First-principles data

| crystal | space group | case | method | remark | result |
|---|---|---|---|---|---|
| NiIn₃ | P4₂/mnm | - | DFT-r2SCAN | - | calculated density 7.914 g/cc; mean NN distance 2.618 angstrom; lattice parameter a 6.845 angstrom; c lattice constant 7.221 angstrom; mean bond length at the Ni site for 9-fold coordination 2.706 angstrom |
| LaAgGeTe₃ | P2₁/m | - | DFT-HSE06 | - | computed widest DOS gap near the Fermi level EF 1.468 eV; computed electronic gap between occupied and empty levels 1.468 eV |
| CsNa₂As | Pmmn | neutral Cs vacancy (V_Cs), 32-atom cell, from the pure elements | PET-OMat-S (machine-learned potential) | - | defect formation enthalpy ΔHf 1.11 eV |
| CaMgLaAg | P4mm | - | PET-MAD-S 1.6 (machine-learned potential) | without LO-TO splitting | highest phonon wavenumber at q = 0 (without LO–TO splitting) 196 1/cm |
| SrTi₄O₈ | R3̄m | substitutional Hf on the Ti site (Hf_Ti) (site 1 of 2), 1 in 8 | DFT-PBEsol | - | N(E) within ~0.4 eV of EF 0.585 states/eV per atom |
| Mo₂N₃ (010) surface | Cm | 8.5 Å film | DFT-PBEsol | - | surface energy γ 2.56 J/m² |
| Ta2W2S7Te | P1 | V substituting for Ta (4-fold site), 1 in 4 | r2SCAN+D3(BJ) | - | lattice parameter a 3.242 angstrom; lattice parameter b 5.683 angstrom; c lattice constant 13.05 angstrom; average distance from the dopant site to its 4 nearest neighbors 2.365 angstrom; relative change in volume per atom -0.839 % |
| Fe | - | (0001)-cut slab, about 8 Å thick, with In for the outermost Fe | DFT-HSE06 | - | computed band gap 0.00 eV |
| Ti₄C₂SbP | P6̄m2 | substitutional Sn on the Sb site (Sn_Sb), 1 in 4 | r2SCAN+SOC | - | N(E) within ~0.4 eV of EF 0.439 states/eV per atom |
| WMo6 | I4/mmm | (001) surface, 11.0 Å film | HISS | - | computed band gap 0.00 eV |
| Hf₆C₅O (010) surface | C2/m | 4.9 Å film | DFT-r2SCAN | - | N(E) within ~0.2 eV of EF 0.606 states/eV per atom |
| HfPtPd₂ | I4/mmm | - | DFT-PBEsol | - | θD from the mean sound velocity 320.4 K |
| Cu₃Al₄ (112̄0) surface | R3m | 6.8 Å film | DFT-HSE06 | doubtful: it includes the strain energy of another functional's geometry | surface energy γ 1.11 J/m² |
| Hf₂Nb₃C₅ | C2/m | substitutional Ta on the Nb site (Ta_Nb) (site 1 of 2), 1 in 9 | DFT-HSE06 | - | energy of substitution -0.22 eV |
| CdHg₃S₂Te₂ (112̄0) surface | R3m | 10.9 Å film | DFT (LDA) | - | electron affinity χ 4.84 eV |
| AgGa₂AsSe₂ | I4̄m2 | substitutional Sn on the Ga site (Sn_Ga), 1 in 10 | r2SCAN+D3(BJ) | - | computed widest DOS gap near the Fermi level EF 0.235 eV; computed electronic gap between occupied and empty levels 0.000 eV |
| RhPt2Pd8 | C2/m | (001) surface, 11.8 Å film | SOGGA | doubtful: it includes the strain energy of another functional's geometry | surface energy γ 2.37 J/m² |
| Zr₃Mn₃Ge₂Si | P6̄2m | - | HSEsol | - | net magnetic moment μ 0.94 μB/atom |
| K₃H₂F (100) surface | Immm | 5.8 Å film | DFT (LDA) | - | computed minimum direct band gap 2.615 eV |
| PtAg₅ | - | (101̄0)-cut slab, about 13 Å thick ({11-20} on the underlying hexagonal axes), with Au for the outermost Ag | DFT-HSE06 | - | computed band gap 0.00 eV |
| NaGaGeS₄ | I4̄ | substitutional Fe on the Ge site (Fe_Ge), 1 in 4 | rSCAN | doubtful: it includes the strain energy of another functional's geometry | energy of substitution 1.04 eV |
| Mn2CoAl2B2 | Cmmm | (100) surface, 4.3 Å film | PBEsol+DMFT | - | max. long-lived d moment (PM state) 2.947 μ_B; maximum short-time (τ = 0) d-shell moment 3.256 μ_B |
| ZrTiAs₂Te₂ | Imm2 | - | DFT-PBEsol | - | N(E) within ~0.2 eV of EF 0.124 states/eV per atom; VRH shear modulus G 69.57 GPa; polycrystalline Young's modulus (Hill) 167.6 GPa; Voigt-Reuss-Hill Poisson ratio ν_VRH 0.204; aggregate compressional wave velocity VP 5.093 km s⁻¹; vt (polycrystal) 3.104 km s⁻¹ |
| Rh₂Pt₅ (001) surface | C2/m | 18.2 Å film | DFT-r2SCAN | - | surface energy γ 2.23 J/m² |